Calculated properties

| Compound | Space group | System | Method | Remark | Result |
|---|---|---|---|---|---|
| Ga$_{2}$AsN | #8 | - | DFT (r2SCAN) | - | mean distance from N to its 4 nearest neighbours 2.007 Å; mean distance from As to its 4 nearest neighbours 2.419 Å |
| TiNbZn$_{2}$ intermetallic | #123 | uniaxial strain ∥ [100]: -1% | hybrid DFT (HSE06) | - | volume 15.6 Å³ per atom |
| Cd$_{3}$S$_{2}$Se | #115 | - | hybrid DFT (HSE06) | - | theoretical smallest direct gap 1.776 eV |
| Ti3MoIr2 | Cmmm | - | DFT (r2SCAN) | - | energy of formation -0.82 eV per atom |
| Na$_{2}$AsPS$_{4}$ | #1 | - | DFT (PBEsol) | - | mean electronic relative permittivity 5.770; long-wavelength refractive index (mean over directions) 2.402 |
| ordered Zn$_{0.5}$Cd$_{0.5}$S$_{0.25}$Te$_{0.75}$ | #5 | - | DFT (r2SCAN) | - | volume 29.1 Å³ per atom |
| scandium indium oxide (Sc$_{6}$In$_{2}$O) | #225 | - | DFT (r2SCAN) | - | volume 20.2 Å³ per atom |
| PNO$_{2}$F$_{6}$ | #65 | P = 1.5 GPa | HSE06+D3 | without LO-TO splitting | top optical phonon 2611 cm⁻¹ |
| NaCs4NBr2 | R-3m | - | DFT (PBEsol) | - | density of states within about 0.2 eV of the Fermi level 0.685 states/eV per atom |
| Na2CsNbO4 | I-42m | - | DFT (r2SCAN) | - | lowest optical phonon at the zone centre (negative if imaginary) 91.45 cm⁻¹; mean electronic relative permittivity 2.831; long-wavelength refractive index (mean over directions) 1.683; birefringence (extraordinary less ordinary index) 0.016 |
| ordered AgBr$_{0.5}$I$_{0.75}$Cl$_{0.75}$ | #8 | - | DFT-LDA | - | density of states within about 0.4 eV of the Fermi level 0.627 states/eV per atom |
| TaW$_{3}$Rh$_{2}$ intermetallic | #65 | - | DFT (r2SCAN) | - | energy of formation -0.10 eV per atom |
| lutetium yttrium oxide (LuYO$_{3}$) | #11 | - | hybrid DFT (HSE06) | doubtful | hole mass (harmonic mean over directions) 1.375 m_e |
| SrMgAl4 | P6/mmm | - | PET-MAD-S 1.6 (machine-learned potential) | - | bulk modulus 46 GPa |
| CdSn$_{2}$I$_{4}$Br$_{2}$ | #12 | - | hybrid DFT (HSE06) | - | mean electron mass 0.40 electron masses |
| Al$_{3}$In$_{2}$NAs$_{4}$ | #44 | - | vdW-DF-C09 | - | energy of formation -0.33 eV per atom |